Crystal  Symmetry  Case  Theory  Remark  Result
Sb$_{4}$S$_{3}$SeTe$_{2}$  R3m  -  MACE-MPA-0+D3(BJ) (machine-learned potential)  -  elastic constant C44 23.33 GPa; Poisson's ratio (Hill average) 0.293
CdPSe$_{2}$S  C2/m  isolated sheet, 1-layer slab  HSE06+D3  -  theoretical smallest direct gap 3.001 eV; hole mass (harmonic mean over directions) 0.547 m_e
Ta8V  I4/mmm  -  r2SCAN  -  lattice constant a 9.819 Å; lattice constant c 3.277 Å; density 15.75 g/cm³; mean distance to the nearest neighbour 2.800 Å; shortest distance between two atoms 2.779 Å
CaBi2S4  R-3m  sheet, 2 layers  r2SCAN  -  theoretical band gap 1.7 eV
In$_{3}$As$_{2}$Sb  P$\bar{3}$m1  neutral As-on-In antisite defect (next to 6 As), 24-site supercell  optB86b-vdW  -  density of states within about 0.4 eV of the Fermi level 0.455 states/eV per atom
CrAl  P4/nmm  (110) surface, 12.6 Å film  HSE06  -  density of states within about 0.2 eV of the Fermi level 0.381 states/eV per atom
Y$_{3}$Si (010) surface  Pnma  film 13.6 angstroms in thickness  PBEsol  -  work function 3.0 eV
RbKAuSb  Amm2  Ni substituting for Au, 1 in 8  r2SCAN  -  lattice constant a 6.797 Å; lattice constant b 10.76 Å; lattice constant c 7.869 Å; mean distance from the doped site to its 2 nearest neighbours 2.505 Å; change in volume per atom -0.377 %
Ga$_{4}$Si$_{2}$TeSe  I$\bar{4}$  -  AM05  doubtful: it includes the strain energy of another functional's geometry  energy of mixing from Ga2SiTe and Ga2SiSe in the I-42d structure 8.398 meV/atom
TaTi$_{3}$V$_{4}$Si$_{4}$  I4mm  -  r2SCAN  -  volume 14 Å³/atom
Ni4AuAl3  P4/mmm  neutral Au vacancy, 32-atom cell  r2SCAN  -  mean outward shift of the defect site's first shell of neighbours -0.054 Å; largest shift of a host atom 0.068 Å
HfS$_{2}$  -  isolated sheet  PBE0@PBE  -  theoretical widest gap near the Fermi level 2.939 eV; theoretical gap between filled and empty levels 2.939 eV
TiHf$_{4}$NbC$_{6}$  P3m1  neutral missing C atom (site 4 of 6), 48-atom host supercell, chemical potentials taken from the elemental phases  PET-OMAD-S (machine-learned potential)  -  formation energy 1.2 eV
Mg$_{9}$InSn$_{2}$  P4/mmm  neutral Sn interstitial, 24-site supercell  r²SCAN+SOC  doubtful  density of states within about 0.4 eV of the Fermi level 0.347 states/eV per atom
MgCdHgTe$_{3}$ (010) surface  Cm  film 4.6 angstroms in thickness  r2SCAN  -  ionization potential 5.7 eV
NaPbIrH$_{6}$  F$\bar{4}$3m  Ir-site Pt, sublattice concentration 1/4  r2SCAN  -  mean distance from the doped site to its 6 nearest neighbours 1.648 Å